Computed values

## hexagonal cobalt arsenide (CoAs) (P6₃/mmc, hexagonal), (11-24) surface
r2SCAN+rVV10 results
electron work function: 5.07 eV